Calculated properties

[r2SCAN on HSE06 geometries] 4H-SiC, F–Sc defect pair (Fᵢ–Sc_Si), 4H polytype, charge +1, spin 1/2, on the quasi-cubic site of Si, about Cs symmetry, nucleus: C with 4 Si at 1.87 to 1.90 Å, 2.75 Å from the atom with the most spin, mean of 2 alike: net unpaired spin inside the atomic Voronoi polyhedron = 0.056 electrons
[DFT-r2SCAN] a-In–Ga–Zn–O with cation ratio In:Ga:Zn = 1:4:1, O atom (bonded to 2 Ga and 1 Zn at 1.83 to 1.99 Å), defect-free, quenched sample 3 (remark: such values missed their lab check; a learned potential made the glass): ¹⁷O quadrupole coupling constant (C_Q) = 5.82 MHz, EFG asymmetry parameter η = 0.30
[DFT-PBEsol] zinc blende ZnO with Na on 8.33% of the cation sites and Ga on 8.33% of the cation sites, stress-free, one quasi-random Zn40Na4Ga4O48 cell (remark: not checked against measurements): cell length a = 4.576 angstrom
[DFT-r2SCAN] interstitial O near the interface of Al2O3 on As-terminated In0.5Ga0.5As(001), 8.6 Å into the In0.5Ga0.5As from interface 1, the upper As-terminated (001) face of In0.5Ga0.5As against Al2O3, bonded to 1 As + 1 Ga at charge 0, bonded to 2 Ga + 2 In at charge -2, Fermi level at the VBM of In0.5Ga0.5As, against O2 molecules (remark: one site in one model; not checked against measurements): E^f (q = 0) = -1.26 eV
[PBEsol (partly with r2SCAN force constants) + T-matrix and Boltzmann transport] ZnTe (F4̄3m, cubic), As atom occupying a Zn lattice site, charge +1, no free-carrier scattering, 1e20 defects/cm³ (remark: the same calculation in r2SCAN missed its lab check on dopants that give free carriers; from a small supercell, whose images affect the defect strongly): κ_lat at 300 K with the defects modeled as pure mass disorder = 21.5 W m⁻¹ K⁻¹
[DFT-r2SCAN] interstitial O near the interface of amorphous La2O3 on amorphous SiO2, 5.3 Å into the amorphous La2O3 from interface 1, bonded to 3 La + 1 O at charge +2, bonded to 4 La at charge -2, Fermi level at the VBM of amorphous La2O3, against O2 molecules (remark: one site in one model; includes a wider rearrangement of the stack; not checked against measurements): E^f (q = -1) = 0.81 eV
[harmonic transition-state theory on optB88-vdW//rev-vdW-DF2] reaction SiH3CH3* → CH3* + SiH3* on Ni-terminated δ-Ni2Si(100) (axes b < a < c) precovered with 2.9 CH2CHCH2 per nm², 1.05 nm² cell (remark: the same calculation in rev-vdW-DF2 missed its lab check on clean surfaces' barriers; the barrier may be too high, as the path starts above the reactants' lowest state; the layer rearranges into a higher form than its reference, and a lower one may exist; an earlier saddle may be higher): log10 of the reactive sticking probability at 300 °C, assuming no blocking by the layer = -5.1
[DFT-r2SCAN] a-In–Ga–Zn–O with cation ratio In:Ga:Zn = 2:3:1, In atom (bonded to 5 O; to 4 O without the defect; 3.17 Å from the defect) at interstitial H (charge -1; as H on metal; nearest metals Ga at 1.7 Å, Zn at 1.8 Å, Ga at 2.7 Å, Ga at 3.1 Å and In at 3.2 Å) (remark: not checked against measurements; a learned potential made the glass; usually not the lowest form at this charge; without the cell's charged background, about 0.2 eV higher per unit of positive charge; with the core hole its sign may differ): initial-state In 1s binding energy relative to the average for indium in the defect-free film = 0.30 eV, ΔE_B(In 1s, initial state) with respect to the same site in the defect-free cell = -0.06 eV
[r2SCAN-D4//ωB97X-D3(BJ)] SiHClI₂ + HCl → SiCl₂I₂ + H₂ (gas-phase protonolysis) (remark: the same calculation in ωB97M-V missed its lab check on activation energies): Δ‡H at 298 K (singlet PES, referenced to separated reactants) = 151.6 kJ/mol
[rev-vdW-DF2//r2SCAN+rVV10] amorphous InGaZnO₄ with an areal OH density of 6.9 groups/nm², reaction O-SiCl3* + H2O → O-SiCl2(OH)* + HCl (co-reactant's ligand exchange; following O-H* + SiCl4 → O-SiCl3* + HCl; the grafted Si is bonded to one O of the surface), 1.16 nm² cell (remark: not checked against measurements; one patch of a glass that a learned potential made): precursor-state adsorption energy before reaction (negative = bound) = -0.76 eV, energy of the separated products relative to the separated reactants = -0.23 eV, overall reaction energy at the best site found, separated reactants to separated products = -0.44 eV, reaction energy ΔE, separated reactants → adsorbed products (before desorption) = -0.51 eV, desorption energy E_des (gaseous product) = 0.28 eV
[DFT-HSE06] zinc-blende GaAs, Zn–Ga defect pair (Zn_Ga–Ga_As), charge 0, spin 1/2, about Cs symmetry, nucleus: As with 4 Ga at 2.46 to 2.48 Å, 3.77 Å from the atom with the most spin, mean of 2 alike (remark: probably depends on the cell's size; the isotropic part lacks core polarization; in a test radical the isotropic part was over 25% off the all-electron value): ⁷⁵As isotropic hfcc = 20.0 MHz, ⁷⁵As dipolar hyperfine coupling A_dip (A∥ = A_iso + 2A_dip) = 11.8 MHz
[rev-vdW-DF2] solid Fe(C7H7O2)2 (C7H7O2 has SMILES COC([O-])=C1C=CC=C1), molecular crystal, space group C2/c, 4 formula units per primitive cell: D_calc = 1.653 g/cm^3, unit-cell length along the unique axis = 5.903 angstrom
[r2SCAN+rVV10] initially unpassivated rhodium (100) surface with bromine adsorbed to an areal density of 0.9 atoms/nm², 1.15 nm² cell (remark: from a provisional projection; its electronic state is in doubt): ⟨ICOHP⟩ of Br–Rh bonds, added Br bound to 4 Rh = -1.49 eV, ICOBI_avg (Br–Rh) for added Br with 4 Br–Rh bonds = 0.23
[r2SCAN-D4/SMD//B3LYP-D4] HF-induced splitting of Ge(OH)F₂-SiH₃ (SiGe model cluster) at its Ge–Si bond under aqueous conditions, 3 further explicit waters, etchant at 1 mol/L, associative path (remark: this method missed its lab check; the change with temperature is unreliable; ωB97M-V's barriers for Ge and SiGe are far above those from measured etch rates): log₁₀(k_TST/s⁻¹) per bond (80 °C, [etchant] = 1 M) = -13.1
[r2SCAN molecular dynamics] dimerized Si(100) (2×1) with a single Cl chemisorbed on every dimer atom, one impact of a neutral 25 eV H atom, incident along the normal, aimed at a point 0.1 Å from the highest Si atom, on a line that passes 0.75 Å from Cl 1.9 Å above the top and 0.10 Å from Si at the top, slab at 0 K, at the moment of the greatest force on the projectile (remark: the slab is thin for this impact; one trajectory, not a mean): projectile depth d below the host's uppermost atom (d < 0 above it) = -0.12 angstrom
[r2SCAN on HSE06 geometries] beta-Ga₂O₃, In–Fe defect pair (In_Ga–Fe_Ga), charge 0, spin 5/2, on the Ga site with 6 O at a mean 2.00 Å and the Ga site with 6 O at a mean 2.00 Å, about C1 symmetry, nucleus: Ga with 4 O at 1.82 to 1.85 Å, 3.35 Å from the atom with the most spin (remark: the isotropic part lacks core polarization; in a test radical the isotropic part was over 25% off the all-electron value): A_iso(⁶⁹Ga) = 9.18 MHz, Ga-69 dipolar hyperfine constant A_dip (A∥ = A_iso + 2A_dip) = 0.96 MHz
[r2SCAN+rVV10] bare wurtzite ZnO(10-10), reaction ZrCl4 → ZrCl3* + Cl* (dissociative adsorption), 1.34 nm² cell (remark: this method missed its lab check on barriers): E_a (from the adsorbed state) = 0.40 eV, barrier height measured from the separated reactants = -3.77 eV, reverse activation barrier E_a,r = 0.08 eV
[LAK on r2SCAN geometries] amorphous In-Ga oxide (In:Ga = 2:1), In atom (bonded to 6 O; 3.86 Å from the defect) at an O vacancy holding one H (charge -1; as H on metal; the missing O was bonded to 1 In and 2 Ga; nearest metals Ga at 1.8 Å, Ga at 2.0 Å, In at 2.4 Å, Ga at 2.8 Å and In at 3.1 Å) (remark: such values missed their lab check, which had only other elements; a learned potential made the glass; it may ionize in a larger cell; metals trap two of the electrons, and in HSE06 such forms are almost never as stable as charge +1): ¹¹⁵In NQCC (C_Q) = 166 MHz
[r2SCAN on r2SCAN+rVV10 geometries] free-standing β-Ga₂O₃ (100) slab (C2/m phase) with 6 cation layers, indexed on a 12.2 × 3.0 × 5.8 Å cell, 2×1 cell, bare, doped with 1 Al for Ga per 35 Å² cell, dopants in the second cation layer (remark: not checked against measurements): solution energy (taking up corundum and giving off β-Ga2O3) = 0.078 eV per Al, change in the vacuum level difference across the slab relative to the undoped slab (surface closer to the dopants minus surface farther away) = 0.00 eV
[HSE06 on r2SCAN geometries] a-In–Ga–Zn–O with cation ratio In:Ga:Zn = 1:3:6, O atom (bonded to 1 Ga and 2 Zn at 1.79 to 1.93 Å), defect-free, quenched sample 5 (remark: such values missed their lab check; a learned potential made the glass): ¹⁷O quadrupole coupling constant (C_Q) = 5.47 MHz
[binary-encounter-Bethe (BEB) theory on G0W0 levels//ωB97X-D3(BJ)] gaseous SiI(NMe2)3, name: tris(dimethylamino)iodosilane (remark: not checked against measurements): total ionization cross section at an incident electron energy of 10 eV = 0.994 Å², total ionization cross section at an incident electron energy of 12 eV = 2.91 Å², total ionization cross section at an incident electron energy of 15 eV = 6.58 Å², total ionization cross section at an incident electron energy of 20 eV = 14.2 Å², total ionization cross section at an incident electron energy of 30 eV = 25.0 Å², total ionization cross section at an incident electron energy of 50 eV = 33.2 Å²
[PBE0-D3(BJ)//ωB97X-D3(BJ)] gas-phase dissociative ionization e⁻ + Co(CO)(NO)(thf) → Co(CO)(thf) + NO⁺ + 2 e⁻, thf: tetrahydrofuran (remark: not checked against measurements): thermochemical threshold at 0 K = 11.48 eV
[DFT-r2SCAN] amorphous In-Ga oxide (In:Ga = 3:1), O atom (neighbours In at 2.12 Å (which has 5 O), In at 2.16 Å (5 O), In at 2.27 Å (5 O), In at 2.34 Å (4 O); 3.14 Å from the defect) at an O vacancy with one H 2.3 Å away (charge -1; as H on metal; the missing O was bonded to 4 In; the metals nearest to the vacant site are Ga at 1.6 Å, In at 2.2 Å, In at 2.3 Å, In at 2.6 Å and In at 3.7 Å) (remark: not checked against measurements; a learned potential made the glass; it may ionize in a larger cell; metals trap two of the electrons, and in HSE06 such forms are almost never as stable as charge +1; without the cell's charged background, about 0.2 eV higher per unit of positive charge; with the core hole its sign may differ): initial-state O 1s binding energy relative to the average for oxygen in the defect-free film = 0.30 eV, ΔE_B(O 1s, initial state) with respect to the same site in the defect-free cell = 0.45 eV
[DFT-r2SCAN] Ru₂Al₃ (I4/mmm, tetragonal), In diffusion by exchange with a vacancy, on Ru's site, paired with a vacancy of Ru (remark: this method missed its lab check; an upper bound): extrinsic diffusion activation energy (fixed vacancy concentration) = 3.05 eV